DFT results

With rev-vdW-DF2, we obtain for PH3 adsorbed on Si-terminated MnP-type RhSi(011) (axes b < a < c) (remark: this method missed its lab check on binding energies) an adsorption free energy in the harmonic approximation at 200 °C and 10 Pa of 0.10 eV, an adsorption free energy in the harmonic approximation at 300 °C and 10 Pa of 0.33 eV and an adsorption free energy in the harmonic approximation at 400 °C and 10 Pa of 0.57 eV.
With rev-vdW-DF2, we obtain for SiH3OC(CH3)(CHC(CH3)(O)) adsorbed on Mo(110) (remark: this method missed its lab check on binding energies; a lower, chelated state may have been missed; some starts fell apart, so it may be short-lived) an adsorption free energy in the harmonic approximation at 200 °C and 10 Pa of -2.93 eV, an adsorption free energy in the harmonic approximation at 300 °C and 10 Pa of -2.60 eV and an adsorption free energy in the harmonic approximation at 400 °C and 10 Pa of -2.28 eV.
Calculations on Rh(211) with adsorbed C₆H₆ with RPBE//rev-vdW-DF2 (remark: the same calculation in rev-vdW-DF2 missed its lab check on binding energies) yield an adsorption free energy in the harmonic approximation at 200 °C and 10 Pa of 0.30 eV, an adsorption free energy in the harmonic approximation at 300 °C and 10 Pa of 0.57 eV and an adsorption free energy in the harmonic approximation at 400 °C and 10 Pa of 0.83 eV.
Calculations on cyclo[CH2CH2CH2CH2CHCH] adsorbed on Al-terminated γ-TiAl(110) with rev-vdW-DF2 (remark: this method missed its lab check on binding energies) yield an adsorption free energy in the harmonic approximation at 200 °C and 10 Pa of 0.61 eV, an adsorption free energy in the harmonic approximation at 300 °C and 10 Pa of 0.84 eV and an adsorption free energy in the harmonic approximation at 400 °C and 10 Pa of 1.07 eV.
With r²SCAN+rVV10//rev-vdW-DF2, we obtain for the CH₃CH₂CH₂CH₃–MoSi₂(110) adsorption system (tetragonal substrate, molybdenum/silicon surface termination) (remark: the same calculation in rev-vdW-DF2 missed its lab check on binding energies) an adsorption free energy in the harmonic approximation at 200 °C and 10 Pa of 0.55 eV, an adsorption free energy in the harmonic approximation at 300 °C and 10 Pa of 0.79 eV and an adsorption free energy in the harmonic approximation at 400 °C and 10 Pa of 1.03 eV.
With rev-vdW-DF2, we obtain for CO adsorbed on the Al/Rh-terminated RhAl(110) surface (remark: this method missed its lab check on binding energies) an adsorption free energy in the harmonic approximation at 200 °C and 10 Pa of -0.73 eV, an adsorption free energy in the harmonic approximation at 300 °C and 10 Pa of -0.51 eV and an adsorption free energy in the harmonic approximation at 400 °C and 10 Pa of -0.28 eV.
With r²SCAN+rVV10//rev-vdW-DF2, we obtain for adsorbed AlH(CH₃)Cl on Al-terminated Al₃Ta(110) (remark: the same calculation in rev-vdW-DF2 missed its lab check on binding energies) an adsorption free energy in the harmonic approximation at 200 °C and 10 Pa of -0.86 eV, an adsorption free energy in the harmonic approximation at 300 °C and 10 Pa of -0.58 eV and an adsorption free energy in the harmonic approximation at 400 °C and 10 Pa of -0.32 eV.
Calculations on surface-bound Si₂H₆ on PtSi (011) in the b < a < c axis setting, Si-terminated with r²SCAN+rVV10//rev-vdW-DF2 (remark: the same calculation in rev-vdW-DF2 missed its lab check on binding energies) yield an adsorption free energy in the harmonic approximation at 200 °C and 10 Pa of 0.70 eV, an adsorption free energy in the harmonic approximation at 300 °C and 10 Pa of 0.90 eV and an adsorption free energy in the harmonic approximation at 400 °C and 10 Pa of 1.11 eV.
With optB88-vdW//rev-vdW-DF2, we obtain for HF adsorbed on the Mo/N-terminated (001) surface of β-Mo₂N (remark: the same calculation in rev-vdW-DF2 missed its lab check on binding energies) an adsorption free energy in the harmonic approximation at 200 °C and 10 Pa of 0.49 eV, an adsorption free energy in the harmonic approximation at 300 °C and 10 Pa of 0.70 eV and an adsorption free energy in the harmonic approximation at 400 °C and 10 Pa of 0.90 eV.
With rev-vdW-DF2, we obtain for NH₃ adsorbed on the Al/Co-terminated CoAl(110) surface (remark: this method missed its lab check on binding energies) an adsorption free energy in the harmonic approximation at 200 °C and 10 Pa of 0.21 eV, an adsorption free energy in the harmonic approximation at 300 °C and 10 Pa of 0.43 eV and an adsorption free energy in the harmonic approximation at 400 °C and 10 Pa of 0.65 eV.
Calculations on O3 adsorbed on Ni(111) with RPBE//rev-vdW-DF2 (remark: the same calculation in rev-vdW-DF2 missed its lab check on binding energies; a stray imaginary mode, so a lower structure may lie near; some starts fell apart, so it may be short-lived) yield an adsorption free energy in the harmonic approximation at 200 °C and 10 Pa of -0.80 eV, an adsorption free energy in the harmonic approximation at 300 °C and 10 Pa of -0.56 eV and an adsorption free energy in the harmonic approximation at 400 °C and 10 Pa of -0.32 eV.
Calculations on adsorbed CH₃F on Si-terminated NiSi₂(111) with rev-vdW-DF2 (remark: this method missed its lab check on binding energies) yield an adsorption free energy in the harmonic approximation at 200 °C and 10 Pa of 0.78 eV, an adsorption free energy in the harmonic approximation at 300 °C and 10 Pa of 0.96 eV and an adsorption free energy in the harmonic approximation at 400 °C and 10 Pa of 1.14 eV.